DFT results

TiTeS [P3m1] by r2SCAN+rVV10 -> CIELAB lightness L* 70, CIELAB a* -7, b* 5, metric chroma C*$_{ab}$ 9
Mg$_{4}$Pd$_{2}$Au$_{3}$ [C2/m] by r2SCAN -> CIELAB lightness L* 87, CIELAB a* 3, b* 17, metric chroma C*$_{ab}$ 17
ZrTeS [C2/m] by r2SCAN+rVV10 -> CIELAB lightness L* 71, CIELAB a* 1, b* 16, metric chroma C*$_{ab}$ 16
Sc$_{3}$Zn [Immm] by r2SCAN -> CIELAB lightness L* 76, CIELAB a* -3, b* 2, metric chroma C*$_{ab}$ 4
Mg$_{4}$In$_{2}$Bi [I-42d] by r2SCAN -> CIELAB lightness L* 89, CIELAB a* 2, b* 0.00, metric chroma C*$_{ab}$ 2
Ca$_{2}$Ir$_{12}$P$_{7}$ [P-3] by r2SCAN -> CIELAB lightness L* 74, CIELAB a* 0.00, b* -1, metric chroma C*$_{ab}$ 1
SrMgAgGe$_{2}$ [I-4m2] by r2SCAN -> CIELAB lightness L* 72, CIELAB a* -2, b* -1, metric chroma C*$_{ab}$ 2
MgPd$_{6}$Zn [P4/mmm] by r2SCAN -> CIELAB lightness L* 81, CIELAB a* -1, b* -4, metric chroma C*$_{ab}$ 4
Ir$_{2}$PtZn$_{4}$ [Cmmm] by r2SCAN -> CIELAB lightness L* 77, CIELAB a* 1, b* 6, metric chroma C*$_{ab}$ 6
ScHfCu4 [P4/mmm] by r2SCAN -> CIELAB lightness L* 76, CIELAB a* 0.00, b* 0.00, metric chroma C*$_{ab}$ 0.00
Sr$_{2}$Mg$_{3}$Au$_{6}$ [R-3c] by r2SCAN -> CIELAB lightness L* 85, CIELAB a* -1, b* 1, metric chroma C*$_{ab}$ 1
Y4Rh3Si [Pmm2] by r2SCAN -> CIELAB lightness L* 81, CIELAB a* 0.00, b* 2, metric chroma C*$_{ab}$ 2
TiPdPtZn [I-4m2] by r2SCAN -> CIELAB lightness L* 78, CIELAB a* -3, b* 5, metric chroma C*$_{ab}$ 6
NbRuZn$_{4}$ [F-43m] by r2SCAN -> CIELAB lightness L* 81, CIELAB a* 0.00, b* 2, metric chroma C*$_{ab}$ 2
Sc$_{6}$Pb$_{5}$ [Ibam] by r2SCAN -> CIELAB lightness L* 77, CIELAB a* 0.00, b* 4, metric chroma C*$_{ab}$ 4
Fe3Sn2Ge [P6/mmm] by r2SCAN -> CIELAB lightness L* 78, CIELAB a* -2, b* 4, metric chroma C*$_{ab}$ 5
Y$_{3}$Ni$_{2}$PdIn$_{3}$ [P-62m] by r2SCAN -> CIELAB lightness L* 77, CIELAB a* -5, b* 0.00, metric chroma C*$_{ab}$ 5
CuZnP [R3m] by r2SCAN -> CIELAB lightness L* 70, CIELAB a* -1, b* -6, metric chroma C*$_{ab}$ 7
Ca$_{2}$RhPtZn [Imm2] by r2SCAN -> CIELAB lightness L* 74, CIELAB a* 1, b* 4, metric chroma C*$_{ab}$ 4
Sr$_{3}$Pd$_{2}$Ag$_{2}$Ge$_{4}$ [Immm] by r2SCAN -> CIELAB lightness L* 74, CIELAB a* -3, b* 5, metric chroma C*$_{ab}$ 6
Cu$_{3}$Ga [I4/mmm] by r2SCAN -> CIELAB lightness L* 85, CIELAB a* 6, b* 13, metric chroma C*$_{ab}$ 14
Pd$_{8}$GeAs$_{2}$ [C2/m] by r2SCAN -> CIELAB lightness L* 78, CIELAB a* 1, b* 5, metric chroma C*$_{ab}$ 5
CaIn$_{2}$SnTe$_{4}$ [P2/m] by r2SCAN+rVV10 -> CIELAB lightness L* 75, CIELAB a* 1, b* 2, metric chroma C*$_{ab}$ 2
Sc$_{3}$Sn$_{7}$ [Cmmm] by r2SCAN -> CIELAB lightness L* 84, CIELAB a* 1, b* 0.00, metric chroma C*$_{ab}$ 1
MgIr$_{4}$Ge$_{6}$ [I-42m] by r2SCAN -> CIELAB lightness L* 69, CIELAB a* 0.00, b* -5, metric chroma C*$_{ab}$ 5
CuAu$_{5}$ [C2/m] by r2SCAN -> CIELAB lightness L* 81, CIELAB a* 7, b* 11, metric chroma C*$_{ab}$ 14
Ca$_{5}$Bi [Cmmm] by r2SCAN -> CIELAB lightness L* 75, CIELAB a* 0.00, b* 7, metric chroma C*$_{ab}$ 7
Mg4InGa2 [R-3m] by r2SCAN -> CIELAB lightness L* 91, CIELAB a* -1, b* 1, metric chroma C*$_{ab}$ 2
Ca$_{2}$Pd$_{4}$GaSi$_{3}$ [P-4m2] by r2SCAN -> CIELAB lightness L* 87, CIELAB a* -4, b* 8, metric chroma C*$_{ab}$ 9
PdSnSb [F-43m] by r2SCAN -> CIELAB lightness L* 85, CIELAB a* -2, b* 5, metric chroma C*$_{ab}$ 6
Mn$_{6}$FePt [P4/mmm] by r2SCAN -> CIELAB lightness L* 77, CIELAB a* 0.00, b* -1, metric chroma C*$_{ab}$ 1
Mg$_{2}$InSn$_{2}$ [P4/mbm] by r2SCAN -> CIELAB lightness L* 91, CIELAB a* 0.00, b* 6, metric chroma C*$_{ab}$ 6